First-principles data

- LiTl2UCl6 (P21/c): r2SCAN+U mean Bader basin volume (Li) 3.9 Å³, mean Bader basin volume (Tl) 32.1 Å³, mean Bader basin volume (U) 21.3 Å³, mean Bader basin volume (Cl) 32.4 Å³
- Zr2Zn3Al3 (Pmmm): r²SCAN nearest neighbours (Zn–Al) 2.85 Å, nearest neighbours (Zn–Zn) 2.85 Å, nearest neighbours (Zr–Al) 2.85 Å
- Pt9InSb2 (platinum indium antimonide) (P4/mmm, tetragonal): r²SCAN resistivity times mean free path along worst axis 41.7 ×10⁻¹⁶ Ω m²
- Fr2Pu2O7 (C2/m): r2SCAN+U volume 20 Å³/atom
- NaBBr3 (P21/c): r2SCAN+rVV10 computed least direct gap 5.03 eV
- K8AuI3Br4 (R-3m, rhombohedral): r2SCAN+rVV10 field gradient Vzz (I) -2.66 ×10²¹ V/m², field gradient's asymmetry (I) 0.73, quadrupole coupling size (I) 44.2 MHz, highest NQR line (I) 12.2 MHz
- NaLi2AcAs2 (P-3m1): r2SCAN shifted to the HSE06 gap refractive index at long wavelengths 2.98, electronic permittivity 8.89, refractive index at 589 nm 3.78, birefringence at long wavelengths 0.003, birefringence at 589 nm 0.216, onset of direct absorption at 1 per μm 1.76 eV
- C14H18O7 (P21): r2SCAN+rVV10 distance to the next valence band 0.00 eV
- K2NaGeF8 (P-1, triclinic): r²SCAN magnetisation 0.068 T
- Y-Cu-Ag-Al compound Y4CuAg2Al (R-3m, rhombohedral): r²SCAN reflectance (450 nm) 40 %, reflectance (550 nm) 44 %, reflectance (633 nm) 48 %, reflectance (650 nm) 48 %
- C11H15N3O3 (P2_1, monoclinic): r2SCAN+rVV10 hole mass (along a) 9.1 m_e, hole mass (along b) 9.1 m_e
- C10H18BF3NO3PS (P-1, triclinic): r2SCAN+rVV10 electron density of states mass 9.7 m_e, effective density of conduction states at 300 K 7.6e+20 per cm³, distance to the next conduction band 0.01 eV, hole density of states mass 16 m_e, effective density of valence states at 300 K 1.6e+21 per cm³, distance to the next valence band 0.41 eV
- CoClF2 (P-1, triclinic): r2SCAN+U+rVV10 nearest neighbours (Cl–Cl) 1.99 Å, nearest neighbours (Co–F) 2.03 Å
- Rb2Sn2Te3 (C2/c), 119Sn Mössbauer spectrum: r2SCAN+rVV10 isomer shift against CaSnO3 or SnO2 (Sn) 3.24 mm/s, quadrupole splitting (Sn) 0.95 mm/s, field gradient Vzz (Sn) -11.4 ×10²¹ V/m², field gradient's asymmetry (Sn) 0.28
- C4H4BrCu3N6 (P-1): r2SCAN+rVV10 mean Bader charge (Cu) 0.62 e, mean Bader charge (C) 1.07 e, mean Bader charge (N) -1.00 e, mean Bader charge (H) 0.14 e, mean Bader charge (Br) -0.67 e
- Ho3Ru4Si12 (holmium ruthenium silicide) (Cmce, orthorhombic): r²SCAN resistivity times mean free path along worst axis 50.9 ×10⁻¹⁶ Ω m²
- CaPdAu4 (F-43m): r²SCAN plasma frequency 4.65 eV, rms Fermi velocity 8.39 ×10⁵ m/s, resistivity times mean free path 19.3 ×10⁻¹⁶ Ω m²
- orthorhombic bismuth vanadate: r²SCAN hole mass (along c) 0.61 m_e, hole mass (along b) 1.4 m_e, hole mass (along a) 3.2 m_e
- Y6Ge2AsSe3 (C2/m, monoclinic): r2SCAN+rVV10 resistivity times mean free path along worst axis 47.2 ×10⁻¹⁶ Ω m²
- Au6Zn8Ge (gold zinc germanide) (R-3, rhombohedral): r²SCAN width of hyperbolic range 0.00 eV, mean interband ε2 from 800 to 2500 nm 49
- Fr5PuO6 (C2/m): r2SCAN+rVV10 magnetisation 0.040 T
- Y5AgTe4 (I4/m): r2SCAN+rVV10 interband ε2 (0.5 eV) 41, interband ε2 (0.75 eV) 31, interband ε2 (1 eV) 32, interband ε2 (1.25 eV) 21, interband ε2 (1.5 eV) 11, interband ε2 (2 eV) 8.1
- Cu2MnAlSe4 (copper manganese aluminum selenide) (I-42m, tetragonal): r²SCAN magnetisation 0.26 T, spin polarisation at Fermi level 100 %
- C10H22Cl2CuN2O8S2 (P-1): r2SCAN+rVV10 shifted to the HSE06 gap refractive index at 589 nm (at 24° from b) 1.66, refractive index at 589 nm (at 45° from a) 1.74, refractive index at 589 nm (at 26° from c) 1.76